At the DFT (PBEsol) level, Pt2Ni2FeY (Amm2, no. 38) shows an average DOS within approximately ±0.4 eV of the Fermi level of 1.021 states/eV per atom, a spin polarization near EF of -29.21 % and a maximum site-projected spin moment of 2.656 μ_B.